DFT results

PBEsol gives orthorhombic FeSeS (space group Pmn2_1) ([010]–[001] shear strain: +1.5%) a calculated E_g (direct) of 1.037 eV. MS0 gives rhombohedral hafnium zirconium vanadium nitride (HfZrVN2) (space group R3m) a cell volume per atom of 12.5 Å³/atom. HISS gives Mg2La3Zn (space group Cmmm) a DOS near E_F (about ±0.2 eV) of 0.877 states/eV per atom. OFR2 gives tetragonal silver cadmium indium selenide (AgCd2InSe4) (space group I-42m) an electron effective mass of 0.05 m_e.